{"compound": "trigonal Cu-Co compound CuCo2", "space_group": "P-3m1, #164", "method": "PET-OMat-S (machine-learned potential)", "Voigt–Reuss–Hill shear modulus [GPa]": 77.73, "E_VRH [GPa]": 203.1, "C11 [GPa]": 314.0, "C12 [GPa]": 125.9, "C13 [GPa]": 93.51, "C33 [GPa]": 318.6}